Calculated properties

A (110)-oriented surface of Ti2ZnGe3 (titanium zinc germanide) in Amm2 (thickness t = 7.7 Å) was studied in PET-OMat-S (machine-learned potential), where its surface energy per unit area equals 1.1 J/m². A (010)-oriented surface of OsTe2 (osmium telluride) in Pnnm (thickness t = 16.0 Å) was studied in N12, where its surface energy per unit area equals 1.1 J/m².